## orthorhombic DyTmAg2Te4 [No. 35]
r2SCAN+rVV10 results
average volume per atom: 28.7 A^3/atom

## BaU4O10 [I4/mmm]
r2SCAN+U results
average volume per atom: 14.0 A^3/atom

## hexagonal BaMo6Te6 [No. 174]
r2SCAN+rVV10 results
average volume per atom: 27.3 A^3/atom

## monoclinic Tl4SnSe4 [No. 14]
r2SCAN+rVV10 results
average volume per atom: 30.6 A^3/atom